First-principles data

K2FeGeTe4 (space group I-42m), +1% uniaxial deformation along [001] by mTASK (remark: doubtful: the run may have ended in a false, metastable or unconverged electronic or spin state) => largest spin moment on one atom 3.685 μB
ScGaAl2N4 (space group Pmm2) by DFT-PBEsol (remark: without LO-TO splitting) => top optical phonon 697 cm⁻¹
Ti2TaW3 (space group P3m1) by r2SCAN+D3(BJ)+SOC => density of states within about 0.2 eV of the Fermi level 0.965 states/eV per atom
RbAsSe3 (space group Immm) by MS2 => volume 33.0 Å³ per atom